Simulation summary

GGA-PBEsol run on YLuO₃ (space group #155) finished: static dielectric constant κ = 15.6
PET-OMAD-S (machine-learned potential) run on WMn₂Si (space group #225) finished: average volume per atom = 11.8 Å³/atom
SG4 run on PdAuCuSn (space group #2) finished: computed energy gap = 0.00 eV
PBEsol+U run on anti-ThCr2Si2-type Gd₂BiO₂, +0.5% uniaxial strain along [001] finished: mean density of states in a window of roughly ±0.2 eV centred on EF = 0.125 states/eV per atom, degree of spin polarisation around EF = -0.80 %, maximum spin magnetic moment on a single atom = 6.856 μB
HSE run on ordered Mo₀.₂₅W₀.₇₅ (space group #123) finished: E_f = 0.00 eV per atom
MS0 run on Zr₂CN (space group #59) finished: mean density of states in a window of roughly ±0.2 eV centred on EF = 0.203 states/eV per atom
HISS run on ordered Ta₀.₅Nb₀.₅SbO₅ (space group #38) finished: polycrystalline transverse sound velocity = 2.740 km s⁻¹, θD from the mean sound velocity = 358.4 K
r²SCAN+D3(BJ) run on GaTe (space group Fmm2), on the lattice of AlTe finished: computed energy gap = 0.78 eV; vs experiment: unstrained GaTe (C2/m): band gap = 1.66 eV (298 K)
HSE run on BAl4PSb4 (space group R3m) finished: average volume per atom = 25.2 Å³/atom
MS-PBEl run on LaY2Cd (space group Pmm2) finished: mean density of states in a window of roughly ±0.2 eV centred on EF = 1.155 states/eV per atom, mean magnitude of the group velocity on the Fermi surface = 2.372 10⁵ m/s
GGA-PBEsol run on YHfNbO6 (space group P-31c) finished: incompressibility = 157 GPa
PET-OMAD-S (machine-learned potential) run on Ag₂TlBSe₄ (space group #82) finished: average volume per atom = 23.3 Å³/atom